Calculated properties

* cubic ordered K1.75Li0.25O (P-43m): r²SCAN formation energy -1.15 eV per atom
* tetragonal Ga5ZnO8 (I-4m2), neutral O vacancy (VO) (next to 4 Ga), 28-atom cell, from the pure elements: SevenNet-0 (machine-learned potential) (remark: doubtful) formation enthalpy 3.73 eV
* tetragonal NbSiSe (P4/nmm), neutral Nb vacancy (VNb), 48-atom cell: HSE06+D3(BJ) DOS within ~0.4 eV of EF 0.282 states/eV per atom
* ZrRu2Sn (Fm-3m), In substituting for Sn, 1 in 8: HSE DOS within ~0.4 eV of EF 0.123 states/eV per atom
* triclinic Cd3Pb3S5Se (P1), neutral S vacancy (VS) (site 4 of 5), 24-atom cell, from the pure elements: LAK (remark: doubtful: it includes the strain energy of another functional's geometry) formation enthalpy 2.46 eV
* monoclinic Sn2Ti2TaSe10 (C2/m), two-dimensional structure, 2 layers: r²SCAN+D3(BJ) cleavage energy Ecl 0.37 J m-2
* cubic Bi2Pt3Se2 (I213), Te atom occupying a Se lattice site (TeSe), 1 in 8: optB88-vdW (remark: doubtful: it includes the strain energy of another functional's geometry) substitutional energy 0.21 eV
* orthorhombic ordered Sc4SnSe0.5S2.5 (Immm): GGA-PBEsol bulk modulus K 91 GPa
* NbMnRuIr (F-43m): r²SCAN atomic volume 15.0 Å³/atom
* AgGaS2 (Pmn21), (100) surface, 5.8 Å film: HSE conduction band minimum below the vacuum level 3.74 eV
* tetragonal AlPd2ScSr (I-4m2), (100) face, 4.3 Å film: HSE vacuum work function 2.92 eV
* IrLaGeN, thin (100)-oriented layer, about 10 Å thick (on the ordered crystal's own axes), with Ru for the outermost Ir: GGA-PBEsol DOS within ~0.2 eV of EF 0.484 states/eV per atom